Calculated properties

## CuP4 (P21/c)
HSE06 results
remark: doubtful: it includes the strain energy of another functional's geometry
energy of formation: -0.02 eV per atom

## (11-20) Be2HgZnTe4 surface (P3m1, No. 156), 8.3 Å film
r2SCAN results
surface energy: 0.16 J/m²